Computed values

GaAl6Sb7 [I-4m2] by HSEsol => calculated bandgap 1.49 eV
InP [P4/nmm] by HISS (remark: doubtful) => electronic DOS in a window of about ±0.2 eV centered on the Fermi energy 0.244 states/eV per atom, Fermi velocity averaged over the Fermi surface 3.589 10⁵ m/s
defect chalcopyrite ZnAl2Te4 by r2SCAN => atomic volume 31.0 A^3/atom
AlN [Fm-3m], (001) biaxial strain, ε = -1.2% by PBEsol => strain energy 3.892 meV per atom, ⟨σ∥⟩ (tension positive) -6.436 GPa
MgInGa4S8 [F-43m] by HSE06 => calculated bandgap 0.00 eV
PtV2S4Se2 [C2/m] by HSE06+D3(BJ) => atomic volume 16.9 A^3/atom
TiTaMnNi [F-43m] by MACE-MPA-0 (machine-learned potential) => polycrystalline longitudinal sound velocity 4.954 km/s, aggregate shear-wave velocity VS 2.311 km/s, ΘD (elastic) 322.8 K
CuAlS2 [Pm], at 0.5 GPa by r2SCAN+D3(BJ) => calculated minimum vertical band gap 1.932 eV [expt.: CuAlS2 (chalcopyrite, I-42d) at ambient pressure: band gap 3.5 eV (298 K)]
HfCuGaAl [Pmmm] by HSE06 => bulk elastic modulus 119 GPa
SbI3Br2Cl6 [P-1], at 1.5 GPa by r2SCAN+D3(BJ) => lattice constant a 6.945 angstrom, unit-cell parameter b 6.939 angstrom, c-axis lattice parameter 7.560 angstrom, ρ_calc 4.065 g/cm^3, mean NN distance 2.466 angstrom, distance from bromine to the closest atom in its first coordination shell 2.498 angstrom
CaHgCl2 [R-3m] by LDA (remark: doubtful: it relaxed to a cell whose proportions differ from the given one's by over 8%) => atomic volume 28.3 A^3/atom
BaLaCu2As2 [P-3m1] by mBEEF => electronic DOS in a window of about ±0.2 eV centered on the Fermi energy 0.473 states/eV per atom